Task: estimate the r²SCAN+rVV10 result for PtS2O8 (space group C2/m, #12).
Answer: square root of the per-axis mean-square displacement (MSD) of Pt at 298 K 0.098 Å, square root of the per-axis mean-square displacement (MSD) of S at 298 K 0.108 Å and square root of the per-axis mean-square displacement (MSD) of O at 298 K 0.126 Å

Task: estimate the r²SCAN + spin-orbit coupling result for CoFe3Sc2 (space group R-3m, #166).
Answer: magnetocrystalline anisotropy constant 0.044 MJ/m³ and MCA energy 0.0059 meV per magnetic atom

Q: What does DFT (r2SCAN) give for Ge7Si25 (space group P1)?
A: The polaron mass for holes is 0.24 m0.

Task: estimate the DFT (r2SCAN) result for AuCu5 (space group Cm, #8).
Answer: electric field gradient V_zz at Au -9.22 ×10²¹ V/m², asymmetry parameter of the electric field gradient at Au 0.44, magnitude of the Au quadrupole coupling constant 122 MHz and highest ν_NQR(Au) 62.9 MHz

Task: estimate the DFT (r2SCAN) result for ordered Hf0.5Ti0.5Ir3 (space group P4/mmm, #123).
Answer: electric field gradient V_zz at Hf 0.53 ×10²¹ V/m², magnitude of the Hf quadrupole coupling constant 43.1 MHz and highest ν_NQR(Hf) 9.24 MHz

Q: What does DFT (r2SCAN) give for LiBaIrF6 (space group P312)?
A: The electric field gradient V_zz at Li is 0.008 ×10²¹ V/m², the magnitude of the Li quadrupole coupling constant is 0.0077 MHz and the highest ν_NQR(Li) is 0.0039 MHz.

Task: estimate the r²SCAN with HSE06 band edges result for a Bi self-interstitial (Bi_{i}) in Bi6SeO12 (space group R-3, #148) (in equilibrium with the competing phases the host would decompose into) (remark: further charges may be stable).
Answer: charge-state +3 formation energy (E_F at the VB maximum) -0.88 eV, charge-state +2 formation energy (E_F at the VB maximum) 0.03 eV and charge-state +1 formation energy (E_F at the VB maximum) 1.06 eV

Task: estimate the r²SCAN + spin-orbit coupling result for p-type conduction in Ge2Sb2S5 (space group P-3m1, #164) (remark: The undoped crystal's own electrons and holes change the coefficient by 10 μV/K or more up to 10²⁰ per cm³ at 300 K, up to 10²⁰ at 600 K and up to 10²¹ at 900 K, and the second set's often at heavier doping and lower temperature too. Those values, of which some even have their sign reversed, hang on the overlap, and on giving electrons and holes the same relaxation time. r2SCAN can close a real gap. HSE06 gives these bands a gap of 0.07 eV).
Answer: maximum PF/τ at 300 K 1.1 ×10¹⁰ W/(m K² s) and maximum PF/τ at 900 K 6.0 ×10¹⁰ W/(m K² s)